HSE06 hybrid DFT predicts that AuKO2 (Cmcm, no. 63) (remark: relaxed again to an a axis 10% longer than its try's) has a HSE06 bulk modulus of 35 GPa, a G_HSE06 of 17 GPa and an E (HSE06) of 43 GPa.